HSEsol run on Ag3SnTe3 (R-3, #148) finished: E_form = -0.1 eV atom⁻¹
r2SCAN+rVV10 run on HgSn3SbAs (P21/m) finished: E_form = 0.0 eV atom⁻¹
DFT-r2SCAN run on Ni5GeAs (P4/mmm, #123) finished: E_form = -0.2 eV atom⁻¹
DFT-r2SCAN run on Sc5ZrN4 (C2/m, #12) finished: E_form = -1.7 eV atom⁻¹
DFT-HSE06 run on Ag2AlBS4 (I-4, #82) finished: E_form = -0.6 eV atom⁻¹
DFT-r2SCAN run on GeAs2Te4 (R-3m, #166) finished: E_form = 0.0 eV atom⁻¹
r2SCAN+rVV10 run on CdC2O4 (P21/c) finished: E_form = -1.3 eV atom⁻¹
DFT-r2SCAN run on double perovskite neodymium magnesium titanate finished: E_form = -3.5 eV atom⁻¹
DFT-HSE06 run on ordered ZnSe0.2S0.8 (I-4m2, #119) finished: E_form = -0.9 eV atom⁻¹
r2SCAN+rVV10 run on Sm(CO3)(OH) (P212121, #19) finished: E_form = -2.4 eV atom⁻¹
DFT-HSE06 run on orthorhombic perovskite yttrium indium oxide finished: E_form = -2.6 eV atom⁻¹
DFT-r2SCAN run on CaAl2Si2-type BaMg2As2 (P-3m1, #164) finished: E_form = -1.2 eV atom⁻¹
DFT-r2SCAN run on Mg3NiSi3 (C2/m) finished: E_form = -0.2 eV atom⁻¹
r2SCAN+rVV10 run on La3Bi2Te (C2/c, #15), spin polarisation off finished: E_form = -1.5 eV atom⁻¹
DFT-HSE06 run on Tb2C2Te (C2/c) finished: E_form = -0.8 eV atom⁻¹
DFT-r2SCAN run on MgTiPt2 (Fm-3m, #225) finished: E_form = -0.9 eV atom⁻¹
DFT-r2SCAN run on Ta2Os5SiB2 (P4/mbm) finished: E_form = -0.5 eV atom⁻¹
DFT-r2SCAN run on Li3ScO3 (R-3, #148) finished: E_form = -2.7 eV atom⁻¹
DFT-r2SCAN run on chalcopyrite MgSnAs2 finished: E_form = -0.4 eV atom⁻¹
DFT-r2SCAN run on Zr2Co2Pb (P4/mbm, #127), spin polarisation off finished: E_form = -0.2 eV atom⁻¹
DFT-PBEsol run on WC-type ZrSe (P-6m2, #187) finished: E_form = -1.5 eV atom⁻¹
r2SCAN+rVV10 run on LaAsTe (Pnma) finished: E_form = -1.5 eV atom⁻¹
DFT-r2SCAN run on HoTiFe8Co3 (Imm2, #44) finished: E_form = -0.1 eV atom⁻¹
DFT-r2SCAN run on MoAlGe (P3212, #153) finished: E_form = -0.3 eV atom⁻¹